Calculated properties

Task: estimate the HSE06 result for trigonal Be₃ZnCd₂Se₃Te₃ (space group P31m) (remark: doubtful: it includes the strain energy of another functional's geometry).
Answer: BeCdSeTe–BeZnSeTe mixing energy (P3m1 endmembers as reference) -1.549 meV per atom